DFT results

Q: What does r2SCAN meta-GGA give for TiWTaAl (space group F-43m, no. 216)?
A: The atomic volume is 16.2 Å3/atom.

Task: estimate the GGA-PBEsol result for Cs4I3Cl (space group Im-3m).
Answer: mean electronic dielectric constant ε∞ 3.341, polarization-averaged long-wavelength refractive index 1.828 and Δn (ne − no) 0.000

Task: estimate the GGA-PBE result for CoAl (space group P2_13, no. 198) (at the lattice parameters of PtAl).
Answer: net spin moment 0.39 μB per atom

Task: estimate the MACE-MPA-0 (machine-learned potential) result for WCSi (space group I4mm, no. 107).
Answer: atomic volume 12.4 Å3/atom

Task: estimate the PBE+D3(BJ) result for SrGaSiH (space group P3m1, no. 156) (remark: doubtful: the gap is so narrow that the bands may be inverted).
Answer: conduction-band effective mass 0.28 m0

Q: What does GGA-PBEsol give for LaCu2 (space group P6/mmm, no. 191) (under uniaxial strain of +2.4% in the [0001] direction, other dimensions fixed)?
A: The phonon-limited basal-plane resistivity at 300 K is 15.19 micro-ohm cm, the c-axis ρe-ph at 300 K is 27.01 micro-ohm cm, the λ is 0.407 and the mean free path of electrons at 300 K is 6.657 nm.

Q: What does GW (G0W0 from PBE) give for ScAlN2 (space group P3m1) (on the lattice of ScGaN2)?
A: The theoretical energy gap is 4.35 eV.

Task: estimate the GGA-PBE result for SrPd2Ge2 (space group I4/mmm, no. 139) (at the lattice parameters of CaPd2Ge2).
Answer: electronic density of states near the Fermi level (within about 0.2 eV) 0.567 states/eV per atom

Task: estimate the GGA-PBE result for InAl2As3 (space group I-4m2, no. 119).
Answer: theoretical energy gap 0.85 eV

Task: estimate the PET-OMat-S (machine-learned potential) result for A15 Mo3Al.
Answer: formation energy per atom -0.21 eV per atom

Task: estimate the GGA-PBEsol result for Zr2NbCN2 (space group I4mm, no. 107).
Answer: electronic density of states near the Fermi level (within about 0.2 eV) 0.303 states/eV per atom, G_VRH 171.3 GPa, Young's modulus (Voigt–Reuss–Hill average) 425.3 GPa, single-crystal elastic constant C11 484.6 GPa, single-crystal elastic constant C12 237.1 GPa and single-crystal elastic constant C13 106.6 GPa

Q: What does GGA-PBE give for HfVWC2 (space group R3m)?
A: The atomic volume is 12.1 Å3/atom.